Compound  Case  Method  Remark  Coverage-induced shift of the transition-state energy from its clean-surface value, both relative to the gas phase [eV]
reaction Rh(CH2CHCHCH2)(Cp)* → Rh(CH2CHCCH2)(Cp)* + H* on Rh(111) precovered with 1.9 (Cp) per nm²  A = 1.57 nm²  r2SCAN+rVV10//rev-vdW-DF2  the same calculation in rev-vdW-DF2 missed its lab check on clean surfaces' barriers; DFT didn't follow the whole path; the slab's lower magnetic state isn't used; it binds differently on the clean surface  1.24
the reaction MoH2Cp2* → MoH2(Cp)* + (Cp)* on Mo(110) precovered with 6.8 O per nm²  1.75 nm² cell  r2SCAN+rVV10//rev-vdW-DF2  the same calculation in rev-vdW-DF2 missed its lab check on clean surfaces' barriers; the clean surface was searched harder than the layer  0.68